PBEsol run on Si: silicon with 2 Pd and 1 H added, in charge state +1, structure ab8bb4 finished: total energy change from the initial state = -0.42 eV
PBEsol run on HfO2: polar orthorhombic HfO2 with 2 O, 1 Zr and 2 H added, and 1 Hf removed, in charge state +2, structure a5bf5b finished: total energy change from the initial state = -0.08 eV